Simulation summary

We ran r²SCAN molecular dynamics on the Ga PKA in gallium(III) antimonide (GaSb) (F$\bar{4}$3m) (individual trajectory, 144-atom cell, T = 0 K, struck atom bound to 4 Sb atoms and given 14.3 eV of kinetic energy, directed about 3° from [111] and 3° from the direction of a bonding partner, Sb atom 2.6 Å forward along the recoil axis at a lateral offset of 0.1 Å) (remark: the pseudopotentials are a few % off in the closest collision) and found that its time of maximum E$_{pot}$ is 238.4 fs, its distance between the recoiling atom and its original site at the time of maximum PE is 2.53 Å, its minimum Ga–Ga distance reached in the cell is 2.50 Å, its minimum Ga–Sb distance reached in the cell is 1.75 Å and its minimum Sb–Sb distance reached in the cell is 2.71 Å.
When a recoiling C atom in SiC (P63mc) (4H polytype, on one of the polytype's inequivalent sites, bonded to 4 Si, 192-atom cell at 0 K, kicked along [-1 0.52 0.48 0.73], 45° from pointing at a bonded neighbour, on a line that passes 0.9 Å from the Si atom 4.3 Å ahead, one trajectory after a recoil of 27.1 eV) is calculated with r²SCAN molecular dynamics, the time of maximum E$_{pot}$ is 59.6 fs, the distance between the recoiling atom and its original site at the time of maximum PE is 4.38 Å, the minimum C–C distance reached in the cell is 1.29 Å, the minimum C–Si distance reached in the cell is 1.43 Å and the minimum Si–Si distance reached in the cell is 2.33 Å.
We ran r²SCAN molecular dynamics on the O PKA in hafnium(IV) oxide (HfO$_{2}$) (monoclinic (baddeleyite), β = 99° with a < b < c, 4-coordinated by Hf, N = 192, T = 0 K, recoil roughly 3° off a bond, away from that neighbour, 43° from the direction to a bonded neighbour, 129° from the c axis, 0.9 Å miss distance from the O atom 3.7 Å ahead, one trajectory, recoil energy 35.7 eV) and found that its time of maximum E$_{pot}$ is 34.0 fs, its distance between the recoiling atom and its original site at the time of maximum PE is 5.27 Å, its minimum Hf–Hf distance reached in the cell is 2.83 Å, its minimum Hf–O distance reached in the cell is 1.41 Å and its minimum O–O distance reached in the cell is 1.17 Å.